DFT results

With r2SCAN with HSE06 band edges, we obtain for Co on the C site in 4H-silicon carbide (on the 2a site with 4 Si neighbours at a mean 1.89 Å, in the growth that favours it most, with chemical potentials relative to the elements of -0.4 eV for Co and 0 eV for C) (remark: not checked against measurements) a formation energy with Fermi level at valence band top (charge +2) of 2.86 eV, a formation energy with Fermi level at valence band top (charge +1) of 3.38 eV, a formation energy with Fermi level at valence band top (charge 0) of 5.76 eV, a formation energy with Fermi level at valence band top (charge -1) of 8.36 eV, a formation energy with Fermi level at valence band top (charge -2) of 12.08 eV and a formation energy with Fermi level in mid gap of 4.95 eV.